Simulation summary

Pt<sub>3</sub>Rb<sub>4</sub>S<sub>5</sub> (space group P6<sub>3</sub>/mcm), temperature: 300; r2SCAN; lattice thermal conductivity along c at 300 K by the Boltzmann equation in r2SCAN 0.46 W/(m K)
Si16BC14N (space group Pmm2), temperature: 300, grain: 20; r2SCAN; lattice thermal conductivity along c at 300 K by the Boltzmann equation in r2SCAN 270.56 W/(m K)
Cd<sub>3</sub>HgSb<sub>3</sub>As<sub>2</sub>P<sub>3</sub> (space group P2<sub>1</sub>); r2SCAN; lattice thermal conductivity along c at 300 K by the Boltzmann equation in r2SCAN 2.12 W/(m K)
Zn2SeS (space group P-4m2), temperature: 300, grain: 20; r2SCAN; lattice thermal conductivity along c at 300 K by the Boltzmann equation in r2SCAN 17.03 W/(m K)